initially bare MgO(100), then modified (O replaced by 2 Cl: 0.7 per nm²), recoil ejection of MgCl from the surface, kick along the outward normal to the group MgCl as a whole with ligands that it shared with its neighbours, which has 4 Mg-O and 3 Cl-Mg bonds to the surface and whose Mg lies 2.45 Å below the highest atom, 1.41 nm² cell at 0 K, one trajectory after a recoil of 15.18 eV
functional: r²SCAN molecular dynamics
force pulling the MgCl back (at 7.74 fs): 2.81 eV/Å
force pulling the MgCl back (at 15.67 fs): 4.03 eV/Å
force pulling the MgCl back (at 23.95 fs): 4.29 eV/Å
force pulling the MgCl back (at 32.64 fs): 4.03 eV/Å
force pulling the MgCl back (at 43.32 fs): 3.62 eV/Å
force pulling the MgCl back (at 54.63 fs): 3.22 eV/Å